Calculated properties

Compound  Case  Method  Remark  Fermi level above the 4H-SiC VBM at which charge states +2 and +1 have equal formation energy [eV]
P on Si's site with added H near the interface of nitrided SiO2 on the polar faces of 4H-SiC  0.7 Å into the 4H-SiC from interface 1, the Si face, (0001), of 4H-SiC against nitrided SiO2  TASK  one site in one model; a metastable level in HSE06; its depth differs with its charge; the same calculation in HSE06 missed its lab check  1.32